First-principles data

compound  symmetry  case  theory  remark  calculated energy gap [eV]
TmAgSe$_{2}$  P$\bar{4}$2$_{1}$m, #113  -  hybrid DFT (HSE06)  doubtful  1.3
Ag$_{5}$Si  Amm2, #38  uniaxial strain ε = +3% along [100]  SOGGA  -  0.0